Simulation summary

Task: estimate the DFT-PBEsol result for GaAlAs2 (P-4m2) (strained +1.8% in shear between [100] and [001]).
Answer: minimum optical phonon frequency ω_min at the Γ point (imaginary modes negative) 69.14 cm-1

Task: estimate the mBEEF result for Tl2PbBr4 (C2/m) (uniaxial strain ∥ [100]: -2.4%).
Answer: volume per atom 38 Å3/atom